Formula & Space group & Theory & net magnetic moment μ [μB/atom] \\
\hline
MgCl2·2H2O & C2/m & r²SCAN+rVV10 & 0.00 \\
PbAl2O4 (lead aluminate) & Cm, No. 8 & r²SCAN & 0.00 \\
Mg3Hg2Be5F20 & I41/a, No. 88 & r²SCAN & 0.00 \\
Cs2AgCl3 & Pnma, No. 62 & r²SCAN+rVV10 & 0.00 \\